DFT-r2SCAN run on SrIrCu2 (R3m) finished: average atomic basin volume of strontium from Bader analysis = 20.6 Å3, average atomic basin volume of iridium from Bader analysis = 27.0 Å3, average atomic basin volume of copper from Bader analysis = 17.2 Å3
DFT-r2SCAN run on Sr4CaNb3O12 (Im-3m) finished: average atomic basin volume of strontium from Bader analysis = 17.3 Å3, average atomic basin volume of calcium from Bader analysis = 9.9 Å3, average atomic basin volume of niobium from Bader analysis = 9.1 Å3, average atomic basin volume of oxygen from Bader analysis = 14.1 Å3
DFT-r2SCAN run on monoclinic MgPtGa₆ (#12) finished: average atomic basin volume of magnesium from Bader analysis = 6.8 Å3, average atomic basin volume of platinum from Bader analysis = 26.6 Å3, average atomic basin volume of gallium from Bader analysis = 19.0 Å3
DFT-r2SCAN run on ThCr2Si2-type PrCo₂Si₂ finished: average atomic basin volume of praseodymium from Bader analysis = 18.6 Å3, average atomic basin volume of cobalt from Bader analysis = 14.0 Å3, average atomic basin volume of silicon from Bader analysis = 16.0 Å3
DFT-r2SCAN run on tetragonal HoSe₂ (#129) finished: average atomic basin volume of holmium from Bader analysis = 15.4 Å3, average atomic basin volume of selenium from Bader analysis = 26.0 Å3
r2SCAN+rVV10 run on triclinic C₁₃H₉FO₃ (#2) finished: average atomic basin volume of carbon from Bader analysis = 10.1 Å3, average atomic basin volume of hydrogen from Bader analysis = 5.6 Å3, average atomic basin volume of oxygen from Bader analysis = 16.4 Å3, average atomic basin volume of fluorine from Bader analysis = 16.5 Å3
DFT-r2SCAN run on rhombohedral Sr₃AgPtO₆ (#167) finished: average atomic basin volume of silver from Bader analysis = 18.3 Å3, average atomic basin volume of strontium from Bader analysis = 16.1 Å3, average atomic basin volume of platinum from Bader analysis = 11.4 Å3, average atomic basin volume of oxygen from Bader analysis = 13.1 Å3
DFT-r2SCAN run on Fe3PdP8 (P2/m) finished: average atomic basin volume of iron from Bader analysis = 9.7 Å3, average atomic basin volume of palladium from Bader analysis = 14.2 Å3, average atomic basin volume of phosphorus from Bader analysis = 14.7 Å3
DFT-r2SCAN run on cubic RhIrZn₂ (#225) finished: average atomic basin volume of rhodium from Bader analysis = 15.6 Å3, average atomic basin volume of iridium from Bader analysis = 18.2 Å3, average atomic basin volume of zinc from Bader analysis = 9.9 Å3
DFT-r2SCAN run on hexagonal Hf₃Pt₃Zn₂ (#193) finished: average atomic basin volume of hafnium from Bader analysis = 14.7 Å3, average atomic basin volume of platinum from Bader analysis = 23.8 Å3, average atomic basin volume of zinc from Bader analysis = 12.2 Å3
r2SCAN+rVV10 run on triclinic C₁₂H₁₂Cl₃FN₄O₃S (#1) finished: average atomic basin volume of carbon from Bader analysis = 8.7 Å3, average atomic basin volume of hydrogen from Bader analysis = 4.7 Å3, average atomic basin volume of oxygen from Bader analysis = 18.5 Å3, average atomic basin volume of nitrogen from Bader analysis = 15.3 Å3, average atomic basin volume of sulfur from Bader analysis = 5.2 Å3, average atomic basin volume of chlorine from Bader analysis = 29.2 Å3
DFT-r2SCAN run on Ca3Zr2TaN6 (C2/m) finished: average atomic basin volume of calcium from Bader analysis = 11.5 Å3, average atomic basin volume of zirconium from Bader analysis = 11.0 Å3, average atomic basin volume of tantalum from Bader analysis = 10.5 Å3, average atomic basin volume of nitrogen from Bader analysis = 14.4 Å3
DFT-r2SCAN run on cubic MnIr₃ (#221) finished: average atomic basin volume of manganese from Bader analysis = 8.9 Å3, average atomic basin volume of iridium from Bader analysis = 15.6 Å3
DFT-r2SCAN run on tetragonal WBe₁₂ (#139) finished: average atomic basin volume of tungsten from Bader analysis = 23.3 Å3, average atomic basin volume of beryllium from Bader analysis = 3.5 Å3
r2SCAN+rVV10 run on InTe (C2/m) finished: average atomic basin volume of indium from Bader analysis = 25.7 Å3, average atomic basin volume of tellurium from Bader analysis = 38.8 Å3
DFT-r2SCAN run on monoclinic Ti₇Ga₃ (#12) finished: average atomic basin volume of titanium from Bader analysis = 13.7 Å3, average atomic basin volume of gallium from Bader analysis = 22.4 Å3
DFT-r2SCAN run on triclinic Pd₂Ag₅Au₂ (#2) finished: average atomic basin volume of palladium from Bader analysis = 16.5 Å3, average atomic basin volume of silver from Bader analysis = 16.0 Å3, average atomic basin volume of gold from Bader analysis = 18.7 Å3
DFT-r2SCAN run on rhombohedral AuIrS₂ (#166) finished: average atomic basin volume of gold from Bader analysis = 26.4 Å3, average atomic basin volume of iridium from Bader analysis = 15.7 Å3, average atomic basin volume of sulfur from Bader analysis = 17.4 Å3
r2SCAN+U run on orthorhombic ScMoO₄ (#60) finished: average atomic basin volume of scandium from Bader analysis = 8.5 Å3, average atomic basin volume of molybdenum from Bader analysis = 9.4 Å3, average atomic basin volume of oxygen from Bader analysis = 12.8 Å3
DFT-r2SCAN run on cubic NpPd₃ (#221) finished: average atomic basin volume of neptunium from Bader analysis = 17.9 Å3, average atomic basin volume of palladium from Bader analysis = 17.5 Å3
r2SCAN+U run on triclinic CsMnSn₃O₈ (#1) finished: average atomic basin volume of cesium from Bader analysis = 28.9 Å3, average atomic basin volume of manganese from Bader analysis = 8.3 Å3, average atomic basin volume of tin from Bader analysis = 10.3 Å3, average atomic basin volume of oxygen from Bader analysis = 13.7 Å3
DFT-r2SCAN run on orthorhombic ScB₂C₂ (#55) finished: average atomic basin volume of scandium from Bader analysis = 9.5 Å3, average atomic basin volume of boron from Bader analysis = 4.9 Å3, average atomic basin volume of carbon from Bader analysis = 13.4 Å3
r2SCAN+rVV10 run on orthorhombic GeTe₂ (germanium ditelluride) (#43) finished: average atomic basin volume of germanium from Bader analysis = 19.9 Å3, average atomic basin volume of tellurium from Bader analysis = 43.9 Å3
DFT-r2SCAN run on tetragonal La₂Cu₃GaGe₄ (#115) finished: average atomic basin volume of lanthanum from Bader analysis = 21.7 Å3, average atomic basin volume of copper from Bader analysis = 14.9 Å3, average atomic basin volume of gallium from Bader analysis = 16.7 Å3, average atomic basin volume of germanium from Bader analysis = 20.2 Å3